Hf2Ni3IrSi4 [P-4m2] was studied in r2SCAN meta-GGA, where its states at the Fermi level equals 0.30 per eV per atom. Sr5Pt3 [P4/ncc] was studied in r2SCAN meta-GGA, where its states at the Fermi level equals 0.36 per eV per atom. Ba3Pt2InO9 [P63/mmc] was studied in r2SCAN meta-GGA, where its states at the Fermi level equals 0.52 per eV per atom. Ti4TaPd3 [Pmmm] was studied in r2SCAN meta-GGA, where its states at the Fermi level equals 0.93 per eV per atom.